Relaxed structures from a DFT study of SiH2I adsorbed on Si-terminated NbSi2(10-12) precovered with 16.9 Nb per nm²

They can include metastable forms and reference structures, such as a clean host or a free molecule. Learned potentials proposed many of the starting structures, and made any amorphous part.

A slab (H2INb53Si61), relaxed in rev-vdW-DF2 with the first 45 atoms held:
117
Lattice="14.3393 0 0 -4.658 10.7008 0 0 0 27.5" pbc="T T F"
Si 10.837 1.617 6
Si 6.56 2.243 6.037
Si -0.275 5.184 6
Si 9.787 5.81 6.037
Si 2.952 8.751 6
Si -1.325 9.377 6.037
Si 13.782 0.504 6.487
Si 2.67 4.071 6.487
Si 5.897 7.638 6.487
Nb 8.364 0.541 6.881
Si 4.105 1.081 6.863
Nb 11.592 4.108 6.881
Si 7.332 4.648 6.863
Nb 0.479 7.674 6.881
Si 10.559 8.215 6.863
Nb 0.284 2.986 7.313
Nb 3.511 6.553 7.313
Nb 6.738 10.12 7.313
Nb 1.702 0.082 7.744
Nb 4.929 3.648 7.744
Nb 8.156 7.215 7.744
Si 9.119 3.031 7.763
Si -1.993 6.598 7.763
Si 1.234 10.165 7.763
Si 12.238 1.901 8.138
Si 1.126 5.468 8.138
Si 4.353 9.035 8.138
Si 6.803 2.023 8.588
Si 2.526 2.649 8.626
Si 10.03 5.59 8.588
Si 5.753 6.216 8.626
Si -1.082 9.157 8.588
Si 8.981 9.783 8.626
Si 9.748 0.911 9.076
Si -1.364 4.478 9.076
Si 1.863 8.045 9.076
Nb 4.331 0.947 9.47
Si 0.071 1.487 9.451
Nb 7.558 4.514 9.47
Si 3.298 5.054 9.451
Nb 10.785 8.081 9.47
Si 6.525 8.621 9.451
Nb 10.589 3.393 9.901
Nb -0.523 6.96 9.901
Nb 2.704 10.526 9.901
Nb 12.008 0.469 10.365
Si 5.075 3.43 10.351
Nb 0.897 4.039 10.365
Si 8.307 7 10.362
Nb 4.125 7.6 10.359
Si -2.819 10.558 10.363
Si 8.199 2.306 10.678
Si 11.415 5.887 10.703
Si 0.307 9.44 10.689
Si 2.772 2.408 11.208
Si 12.853 2.998 11.192
Si 6.003 5.973 11.219
Si 1.738 6.575 11.188
Si 9.219 9.528 11.215
Si 4.967 10.135 11.183
Si 5.717 1.264 11.619
Si 8.955 4.823 11.624
Si -2.179 8.381 11.655
Si 10.321 1.94 12.017
Si -0.785 5.512 12.031
Si 2.436 9.071 12.021
Nb 0.292 1.329 12.147
Nb 3.533 4.905 12.116
Nb 6.748 8.466 12.132
Nb 3.371 0.175 12.438
Nb 6.609 3.724 12.434
Nb 9.791 7.289 12.513
Nb 7.997 0.854 12.779
Nb 11.23 4.418 12.793
Nb 0.112 8 12.799
Si 12.109 0.313 12.973
Si 1.021 3.867 12.972
Si 4.232 7.436 12.964
Si 3.808 2.708 13.509
Si 7.11 6.3 13.539
Si -4.17 9.806 13.53
Si 4.978 9.947 13.749
Si 12.869 2.832 13.784
Si 1.781 6.407 13.76
Nb 5.709 1.184 14.274
Nb 8.957 4.722 14.29
Nb -2.211 8.334 14.3
Nb 10.383 1.865 14.539
Nb -0.682 5.43 14.561
Nb 2.539 8.98 14.555
Si 7.713 2.626 14.698
Si 10.965 6.166 14.738
Si -0.184 9.779 14.722
Nb 2.228 0.836 14.822
Nb 5.483 4.337 14.853
Nb 13.461 0.708 15.144
Nb 2.447 4.333 15.097
Nb 5.666 7.843 15.071
Nb 8.795 7.904 15.112
Nb 0.419 2.931 15.477
Nb 3.631 6.484 15.536
Nb 6.784 10.039 15.527
Nb 8.354 0.415 15.935
Nb 0.489 7.566 15.947
Nb 11.653 3.967 16.002
Si -3.778 9.588 16.099
Nb 4.016 2.012 16.284
Nb 7.275 5.506 16.327
Nb 9.174 3.041 16.797
Nb -2.005 6.97 16.804
Nb 1.272 10.345 16.79
H 9.31 7.692 16.904
Nb 6.453 2.464 16.965
Nb 9.656 5.796 17.05
Nb -1.383 9.591 17.021
I 13.212 2.217 17.786
H -1.805 8.2 18.327

A slab (H2INb53Si61), relaxed in rev-vdW-DF2 with the first 45 atoms held:
117
Lattice="14.3393 0 0 -4.658 10.7008 0 0 0 27.5" pbc="T T F"
Si 10.837 1.617 6
Si 6.56 2.243 6.037
Si -0.275 5.184 6
Si 9.787 5.81 6.037
Si 2.952 8.751 6
Si -1.325 9.377 6.037
Si 13.782 0.504 6.487
Si 2.67 4.071 6.487
Si 5.897 7.638 6.487
Nb 8.364 0.541 6.881
Si 4.105 1.081 6.863
Nb 11.592 4.108 6.881
Si 7.332 4.648 6.863
Nb 0.479 7.674 6.881
Si 10.559 8.215 6.863
Nb 0.284 2.986 7.313
Nb 3.511 6.553 7.313
Nb 6.738 10.12 7.313
Nb 1.702 0.082 7.744
Nb 4.929 3.648 7.744
Nb 8.156 7.215 7.744
Si 9.119 3.031 7.763
Si -1.993 6.598 7.763
Si 1.234 10.165 7.763
Si 12.238 1.901 8.138
Si 1.126 5.468 8.138
Si 4.353 9.035 8.138
Si 6.803 2.023 8.588
Si 2.526 2.649 8.626
Si 10.03 5.59 8.588
Si 5.753 6.216 8.626
Si -1.082 9.157 8.588
Si 8.981 9.783 8.626
Si 9.748 0.911 9.076
Si -1.364 4.478 9.076
Si 1.863 8.045 9.076
Nb 4.331 0.947 9.47
Si 0.071 1.487 9.451
Nb 7.558 4.514 9.47
Si 3.298 5.054 9.451
Nb 10.785 8.081 9.47
Si 6.525 8.621 9.451
Nb 10.589 3.393 9.901
Nb -0.523 6.96 9.901
Nb 2.704 10.526 9.901
Nb 12.001 0.475 10.319
Nb 0.899 4.028 10.329
Si 8.312 6.985 10.339
Si 5.089 3.42 10.377
Nb 4.128 7.598 10.359
Si -2.778 10.562 10.372
Si 8.195 2.297 10.725
Si 11.409 5.867 10.739
Si 0.284 9.463 10.732
Si 2.773 2.418 11.228
Si 12.836 3.028 11.177
Si 6.014 5.977 11.232
Si 1.75 6.549 11.162
Si 9.227 9.548 11.173
Si 4.976 10.148 11.171
Si 5.703 1.259 11.694
Si 8.989 4.819 11.657
Si -2.216 8.412 11.684
Nb 0.293 1.353 12.013
Si 10.349 1.908 12.012
Si -0.781 5.43 12.005
Si 2.442 9.028 12.016
Nb 3.57 4.939 12.122
Nb 6.795 8.488 12.105
Nb 6.642 3.737 12.465
Nb 9.748 7.31 12.48
Nb 3.282 0.209 12.596
Nb 0.081 7.888 12.73
Nb 8.018 0.773 12.814
Si 12.158 0.325 12.895
Si 1.019 3.795 12.936
Nb 11.272 4.342 12.86
Si 4.348 7.43 12.973
Si 3.773 2.777 13.548
Si -4.23 9.846 13.453
Si 7.137 6.374 13.56
Si 1.786 6.406 13.726
Si 5.288 10.064 13.804
Si -1.191 2.83 13.982
Nb 5.715 1.313 14.414
Nb 8.978 4.809 14.366
Nb -2.159 8.572 14.379
Si 0.179 9.7 14.417
Nb 2.658 8.965 14.545
Nb 1.547 1.513 14.611
Nb 10.571 1.919 14.553
Si 7.899 2.578 14.643
Nb -0.652 5.45 14.589
Si 11.011 6.318 14.62
Nb 5.444 4.448 14.816
Nb 8.78 8.043 15.025
Nb 5.739 8.006 15.13
Nb 13.344 0.541 15.157
Nb 2.183 4.321 15.15
Nb 3.678 6.473 15.381
Nb 8.546 0.35 15.933
Nb 11.62 4.115 15.948
Nb 0.458 7.612 15.896
Nb 3.947 2.378 16.212
Nb 6.666 10.244 16.196
Nb -1.468 10.38 16.197
Nb 0.181 3.064 16.283
Nb 7.253 5.79 16.309
Nb -1.991 6.971 16.676
Nb 9.21 3.071 16.835
Nb 1.177 10.409 16.78
Nb 6.596 2.684 16.902
Nb 9.728 5.981 16.917
Si 7.722 0.767 18.332
H 7.201 2.28 18.738
H 1.777 10.497 18.656
I 8.792 0.417 20.592

A slab (H2INb53Si61), relaxed in rev-vdW-DF2 with the first 45 atoms held:
117
Lattice="14.3393 0 0 -4.658 10.7008 0 0 0 27.5" pbc="T T F"
Si 10.837 1.617 6
Si 6.56 2.243 6.037
Si -0.275 5.184 6
Si 9.787 5.81 6.037
Si 2.952 8.751 6
Si -1.325 9.377 6.037
Si 13.782 0.504 6.487
Si 2.67 4.071 6.487
Si 5.897 7.638 6.487
Nb 8.364 0.541 6.881
Si 4.105 1.081 6.863
Nb 11.592 4.108 6.881
Si 7.332 4.648 6.863
Nb 0.479 7.674 6.881
Si 10.559 8.215 6.863
Nb 0.284 2.986 7.313
Nb 3.511 6.553 7.313
Nb 6.738 10.12 7.313
Nb 1.702 0.082 7.744
Nb 4.929 3.648 7.744
Nb 8.156 7.215 7.744
Si 9.119 3.031 7.763
Si -1.993 6.598 7.763
Si 1.234 10.165 7.763
Si 12.238 1.901 8.138
Si 1.126 5.468 8.138
Si 4.353 9.035 8.138
Si 6.803 2.023 8.588
Si 2.526 2.649 8.626
Si 10.03 5.59 8.588
Si 5.753 6.216 8.626
Si -1.082 9.157 8.588
Si 8.981 9.783 8.626
Si 9.748 0.911 9.076
Si -1.364 4.478 9.076
Si 1.863 8.045 9.076
Nb 4.331 0.947 9.47
Si 0.071 1.487 9.451
Nb 7.558 4.514 9.47
Si 3.298 5.054 9.451
Nb 10.785 8.081 9.47
Si 6.525 8.621 9.451
Nb 10.589 3.393 9.901
Nb -0.523 6.96 9.901
Nb 2.704 10.526 9.901
Nb 12.009 0.457 10.34
Si 5.076 3.43 10.346
Nb 0.902 4.046 10.35
Si 8.306 6.991 10.361
Nb 4.123 7.598 10.356
Si -2.797 10.559 10.412
Si 8.189 2.31 10.669
Si 11.414 5.882 10.703
Si 0.291 9.443 10.708
Si 2.752 2.388 11.239
Si 12.879 2.991 11.163
Si 6.013 5.985 11.231
Si 1.73 6.599 11.198
Si 9.234 9.538 11.205
Si 4.975 10.097 11.174
Si 5.738 1.277 11.591
Si 8.947 4.792 11.636
Si -2.195 8.388 11.654
Si 10.316 1.938 11.954
Si -0.779 5.516 12.043
Si 2.433 9.061 12.015
Nb 3.549 4.918 12.093
Nb 0.308 1.317 12.227
Nb 6.794 8.473 12.163
Nb 3.409 0.194 12.519
Nb 6.583 3.718 12.456
Nb 9.761 7.229 12.524
Nb 8.022 0.849 12.763
Nb 11.235 4.391 12.78
Nb 0.095 8.019 12.837
Si 12.114 0.379 12.939
Si 1.099 3.916 12.93
Si 4.189 7.4 12.992
Si 3.965 2.758 13.43
Si 7.063 6.264 13.602
Si 12.953 2.872 13.693
Si 9.547 9.655 13.658
Si 1.825 6.467 13.821
Si 4.939 9.886 13.755
Nb 5.794 1.077 14.196
Nb 8.935 4.665 14.291
Nb -2.39 8.303 14.271
Nb 10.38 1.857 14.441
Nb -0.634 5.436 14.578
Nb 2.485 9.009 14.553
Nb 1.749 0.243 14.825
Si 7.712 2.568 14.757
Si 11.03 5.994 14.772
Si -0.315 9.779 14.767
Nb 5.528 4.318 14.948
Nb 2.569 4.388 15.073
Nb 5.566 7.751 15.105
Nb 0.672 2.809 15.239
Nb 8.966 7.612 15.245
Nb 6.989 9.799 15.194
Nb 13.257 0.988 15.34
Nb 3.803 1.624 15.847
Nb 3.488 6.608 15.845
Nb 8.46 0.372 15.953
Nb 11.744 3.72 16.012
Nb 0.415 7.606 15.997
Nb 7.261 5.63 16.371
H -0.839 2.623 16.581
Nb -2.028 6.849 16.768
Nb 1.175 10.228 16.837
Si 10.967 1.026 16.897
Nb 6.225 2.274 16.867
Nb 9.178 2.99 16.864
Nb -1.785 9.471 16.869
Nb 9.686 5.676 17.068
H 10.752 4.056 17.706
I 2.269 7.646 18.261

A slab (H2INb53Si61), relaxed in rev-vdW-DF2 with the first 45 atoms held:
117
Lattice="14.3393 0 0 -4.658 10.7008 0 0 0 27.5" pbc="T T F"
Si 10.837 1.617 6
Si 6.56 2.243 6.037
Si -0.275 5.184 6
Si 9.787 5.81 6.037
Si 2.952 8.751 6
Si -1.325 9.377 6.037
Si 13.782 0.504 6.487
Si 2.67 4.071 6.487
Si 5.897 7.638 6.487
Nb 8.364 0.541 6.881
Si 4.105 1.081 6.863
Nb 11.592 4.108 6.881
Si 7.332 4.648 6.863
Nb 0.479 7.674 6.881
Si 10.559 8.215 6.863
Nb 0.284 2.986 7.313
Nb 3.511 6.553 7.313
Nb 6.738 10.12 7.313
Nb 1.702 0.082 7.744
Nb 4.929 3.648 7.744
Nb 8.156 7.215 7.744
Si 9.119 3.031 7.763
Si -1.993 6.598 7.763
Si 1.234 10.165 7.763
Si 12.238 1.901 8.138
Si 1.126 5.468 8.138
Si 4.353 9.035 8.138
Si 6.803 2.023 8.588
Si 2.526 2.649 8.626
Si 10.03 5.59 8.588
Si 5.753 6.216 8.626
Si -1.082 9.157 8.588
Si 8.981 9.783 8.626
Si 9.748 0.911 9.076
Si -1.364 4.478 9.076
Si 1.863 8.045 9.076
Nb 4.331 0.947 9.47
Si 0.071 1.487 9.451
Nb 7.558 4.514 9.47
Si 3.298 5.054 9.451
Nb 10.785 8.081 9.47
Si 6.525 8.621 9.451
Nb 10.589 3.393 9.901
Nb -0.523 6.96 9.901
Nb 2.704 10.526 9.901
Nb 12.002 0.47 10.331
Nb 0.9 4.026 10.318
Si 8.319 6.997 10.35
Si 5.084 3.418 10.375
Nb 4.125 7.603 10.355
Si -2.779 10.559 10.381
Si 8.204 2.3 10.715
Si 11.392 5.869 10.738
Si 0.28 9.46 10.727
Si 2.774 2.41 11.233
Si 12.832 3.006 11.167
Si 6.014 5.978 11.224
Si 1.762 6.545 11.15
Si 9.234 9.555 11.22
Si 4.969 10.156 11.179
Si 8.995 4.832 11.647
Si 5.696 1.242 11.683
Si -2.229 8.396 11.718
Si -0.793 5.427 11.95
Nb 0.292 1.356 12.019
Si 10.358 1.894 12.012
Si 2.442 9.044 12.023
Nb 3.583 4.936 12.132
Nb 6.782 8.485 12.085
Nb 6.644 3.737 12.451
Nb 9.755 7.321 12.501
Nb 3.251 0.203 12.648
Nb 0.071 7.882 12.721
Nb 8.005 0.806 12.817
Si 1.046 3.839 12.891
Nb 11.283 4.325 12.853
Si 12.148 0.241 12.952
Si 4.359 7.458 12.956
Si 7.068 6.358 13.54
Si -4.068 9.911 13.532
Si 3.688 2.745 13.589
Si 1.812 6.424 13.698
Si 5.228 10.083 13.838
Si -1.197 2.8 13.97
Nb 8.957 4.837 14.301
Nb 5.671 1.275 14.368
Nb -2.121 8.422 14.438
Si 0.149 9.653 14.443
Nb -0.639 5.461 14.482
Nb 10.528 1.865 14.554
Nb 2.65 8.984 14.555
Nb 1.398 1.702 14.657
Si 7.807 2.649 14.656
Si 11.025 6.239 14.681
Nb 5.442 4.28 14.833
Nb 8.59 8.18 14.897
Nb 2.158 4.342 15.149
Nb 5.719 8.034 15.146
Nb 13.314 0.559 15.203
Nb 3.724 6.451 15.323
Nb 8.396 0.464 15.944
Nb 11.65 3.963 15.941
Nb 0.494 7.539 15.879
Nb -1.558 10.664 15.991
Nb 6.707 10.217 16.201
Nb 3.849 2.358 16.348
Nb 7.137 5.75 16.341
Nb 0.01 3.479 16.381
Nb 1.056 10.492 16.738
Nb 9.123 3.247 16.811
Nb -1.784 6.316 16.769
Nb 9.623 6.005 16.878
Nb 6.482 2.526 16.999
H 6.657 5.649 18.22
Si 7.592 4.36 18.57
H 6.28 3.349 18.788
I 7.826 4.978 20.992
